First-principles data

optB88-vdW//r2SCAN+rVV10 predicts that the reaction Ge-H* + BuSH → Ge-SBu* + H2 (BuSH = butanethiol) on H-terminated Si0.5Ge0.5(100)-(2×1) (one H per dimer atom) (1.22 nm² periodic slab model) (remark: not checked against measurements; one random arrangement of the alloy) has an E(adsorbed products) − E(separated reactants) of -0.81 eV, a reaction energy from the separated reactants to the separated products of -0.76 eV and a desorption energy E_des of the gas-phase product of 0.05 eV.

r2SCAN+rVV10 predicts that the reaction MoO2Cl* → MoO2* + Cl* (further dissociation; following MoO2Cl2 → MoO2Cl* + Cl*; the grafted Mo is bonded to one N and one Ti of the surface) on clean TiN(100) (1.16 nm² simulation cell) (remark: not checked against measurements) has a best-site reaction energy to the product, among the sites sampled of 0.37 eV.

rev-vdW-DF2//r2SCAN+rVV10 predicts that the reaction O-H* + Hf(NMe2)4 → O-Hf(NMe2)3* + HNMe2 (Hf(NMe2)4 = tetrakis(dimethylamido)hafnium) at a full inhibitor layer of methanesulfonic acid (bound by MeSO3H + OH* → CH3SO3* + H2O; 3.4 per nm²), less one molecule per cell, on OH-terminated amorphous SiO2 (4.1 OH nm⁻²) (1.45 nm² periodic slab model) (remark: not checked against measurements; one patch of a glass that a learned potential made; the slab has a lower form) has an E(adsorbed products) − E(separated reactants) of -0.76 eV and a reaction energy from the separated reactants to the separated products of -0.45 eV.

rev-vdW-DF2 gives COH(a) → CO(a) + H(a) on the Si-terminated (111) face of CoSi2 (remark: not checked against measurements) a reaction energy at infinite separation of the adsorbed species of -1.36 eV.

RPBE//rev-vdW-DF2 gives the rearrangement of surface-bound C6 from its cyclic to its open-chain isomer on the Si-terminated (10-12) facet of TaSi2 (chain-C6: a chain of bare carbon atoms, ring-C6: a ring of bare carbon atoms) (remark: not checked against measurements; the surface itself rearranges) a reaction energy at infinite separation of the adsorbed species of -0.96 eV.

RPBE//rev-vdW-DF2 gives CNH2(a) → CNH(a) + H(a) on the Si-terminated (112) face of the tetragonal polymorph of WSi2 (remark: not checked against measurements; the surface itself rearranges) a reaction energy at infinite separation of the adsorbed species of -0.09 eV.

RPBE//rev-vdW-DF2 predicts that the conversion of surface-bound RhF6 and BH2 into surface-bound RhF5 and BH2F on Rh(111) (remark: this method puts whole depositions too far uphill) has a reaction energy at infinite separation of the adsorbed species of -0.58 eV.

r2SCAN+rVV10//rev-vdW-DF2 predicts that the dissociation of adsorbed CH2CH into adsorbed C2H2 and H on the Ni/Si-terminated NiSi(111) surface (remark: not checked against measurements) has a reaction energy at infinite separation of the adsorbed species of 0.15 eV.